Gd2Te3 (space group Pnma), (001) surface, 11.6 Å film | DFT-HSE06 | calculated electronic band gap: 0.69 eV
SrLaY2Co (space group P4/mmm) | DFT-PBEsol | D(E) averaged from about 0.4 eV below to about 0.4 eV above EF: 1.208 states/eV per atom
Cs₂PdAuO₄(010) surface (space group Amm2), thickness t = 7.8 Å | DFT-PBEsol | E_surf: 0.17 J m⁻²
ordered AlP₀.₆₂₅As₀.₃₇₅ (space group Pm) | SCAN | calculated electronic band gap: 1.68 eV
SrLaAsSe (space group R3m) | DFT-r2SCAN | unit cell dimension a: 4.420 Å | lattice parameter c: 21.71 Å
CsLiMgS₂ (space group C2/m), point defect Br_{S} (5-fold site), sublattice concentration 1/12 | DFT-r2SCAN | unit cell dimension a: 13.45 Å | b-axis length: 4.165 Å | lattice parameter c: 10.49 Å | mean dopant–neighbour distance over the 5 closest atoms: 2.704 Å | lattice volume change on a per-atom basis: 2.015 %
Cs₂AgCoI₂Cl₄ (space group C2/m) | DFT-r2SCAN | atomic volume: 33.3 Å³/atom
SrZnC₂N₄ (space group P2₁/m), neutral point defect V_{Sr}, 32-atom supercell, elemental reference states | DFT-HSE06 (remark: doubtful: it includes the strain energy of another functional's geometry) | formation enthalpy: 8.80 eV
low-pressure magnesium boronitride, point defect Pt_{Mg} (3-fold site), sublattice concentration 1/24 | TASK (remark: doubtful) | calculated widest DOS gap near the Fermi level EF: 1.084 eV
L12 AgCu₃(111) surface, thickness t = 4.3 Å | MS-B86bl | D(E) averaged from about 0.2 eV below to about 0.2 eV above EF: 0.301 states/eV per atom
Ca₂Mn₃NiAs₄ (space group P4̄m2) | DFT-PBEsol | total magnetic moment per atom: 0.96 Bohr magnetons per atom
Cs₂PtH₄ (space group P4₂/mnm), point defect Cu_{Pt}, sublattice concentration 1/4 | DFT-HSE06 (remark: doubtful: it includes the strain energy of another functional's geometry) | substitutional energy: 3.12 eV
Hf₆Ga₂N (space group P3̄m1) | PET-OMAD-S (machine-learned potential) | bulk modulus B: 122 GPa
RuCo2Cu (space group I-4m2) | MACE-MPA-0 (machine-learned potential) | ΔEf: 0.23 eV atom⁻¹
Ag₄TeO₄S (space group P2₁3), point defect Zn_{Ag} (3-fold site), sublattice concentration 1/16 | DFT-r2SCAN (remark: doubtful) | net spin magnetization integrated over the cell: 0.481 μB | maximum site-projected spin moment: 0.032 μB
Sc₂Ga₂Al (space group P4/mbm), neutral point defect V_{Al}, 30-atom supercell, elemental reference states | DFT-PBEsol | formation enthalpy: 2.10 eV
ordered MoSe₁.₂₅Te₀.₇₅ (space group Pm), point defect I_{Te} (site 2 of 3), sublattice concentration 1/6 | HSE06+D3(BJ) | calculated widest DOS gap near the Fermi level EF: 0.963 eV | calculated energy separation between the highest filled and lowest empty states: 0.000 eV
SrAg₂GeSi(100) surface (space group I4mm), thickness t = 8.7 Å | vdW-DF2 (remark: doubtful: it includes the strain energy of another functional's geometry) | E_surf: 0.72 J m⁻²
PdTe₅(100) surface (space group P2/m), thickness t = 15.3 Å | r2SCAN+SOC | D(E) averaged from about 0.2 eV below to about 0.2 eV above EF: 0.493 states/eV per atom
Ni3In (space group P63/mmc), Cd substituting for In, 1 in 6 | DFT-r2SCAN | substitutional energy: 0.79 eV
Ru₃Ir₈ (space group C2/m) | DFT (LDA) | D(E) averaged from about 0.4 eV below to about 0.4 eV above EF: 0.912 states/eV per atom
Ta₂CN (space group P6̄m2) | DFT-PBEsol | D(E) averaged from about 0.4 eV below to about 0.4 eV above EF: 0.495 states/eV per atom
Ti₄IrAu(110) surface (space group P4/mmm), thickness t = 6.4 Å | DFT (LDA) | D(E) averaged from about 0.2 eV below to about 0.2 eV above EF: 1.536 states/eV per atom
CsNa₂P (space group Pmmn), point defect Rb_{Cs}, sublattice concentration 1/8 | DFT-HSE06 | calculated widest DOS gap near the Fermi level EF: 0.903 eV | calculated energy separation between the highest filled and lowest empty states: 0.903 eV